Computed values

Be on C's site next to N on C's site in C [Fd-3m] (charge +1, spin 1, about C3v symmetry) was studied in DD-PBE0 on HSE06 geometries (remark: such values missed their lab check; not corrected for spin contamination), where its ZFS parameter D (spin-spin only) equals 1984 MHz and its magnitude of the transverse zero-field splitting from dipolar spin-spin coupling alone equals 0.00 MHz. Be on Si's site next to Mg on Si's site in 4H-SiC [P63mc] (4H polytype, charge 0, spin 1, on the hexagonal site of Si and the hexagonal site of Si, about C1 symmetry) was studied in r²SCAN on HSE06 geometries (remark: such values missed their lab check; may be spin-contaminated; not corrected for spin contamination), where its ZFS parameter D (spin-spin only) equals 1433 MHz and its magnitude of the transverse zero-field splitting from dipolar spin-spin coupling alone equals 269 MHz. Within DD-PBE0 on HSE06 geometries, S on P's site next to a vacancy of Ga in zinc-blende GaP [F-43m] (charge 0, spin 1, about C3v symmetry) (remark: such values missed their lab check; not corrected for spin contamination) is found to have a ZFS parameter D (spin-spin only) of 811 MHz and a magnitude of the transverse zero-field splitting from dipolar spin-spin coupling alone of 0.00 MHz. Within DD-PBE0 on HSE06 geometries, a N_O-Al_Ge pair in hexagonal germanium oxide (q = 0, S = 1, approximate C1 symmetry) (remark: such values missed their lab check; not corrected for spin contamination; values under 150 MHz may be the supercell's) is found to have a ZFS parameter D (spin-spin only) of 52955 MHz and a magnitude of the transverse zero-field splitting from dipolar spin-spin coupling alone of 118 MHz. A V_Si-Bi_Si pair in elemental silicon (Si) (defect charge +1, total spin 1, approximate point group Cs) was studied in PBEsol on HSE06 geometries (remark: such values missed their lab check; the ground state is unsure; not a gapped ground state in this method; not corrected for spin contamination; values under 150 MHz may be the supercell's; D's sign means little), where its ZFS parameter D (spin-spin only) equals -246 MHz and its magnitude of the transverse zero-field splitting from dipolar spin-spin coupling alone equals 71 MHz. Within DD-PBE0 on HSE06 geometries, a N_O-N_O pair in cassiterite (tin(IV) oxide) (q = +2, S = 1, approximate C1 symmetry) (remark: such values missed their lab check; not corrected for spin contamination) is found to have a ZFS parameter D (spin-spin only) of 17379 MHz and a magnitude of the transverse zero-field splitting from dipolar spin-spin coupling alone of 285 MHz.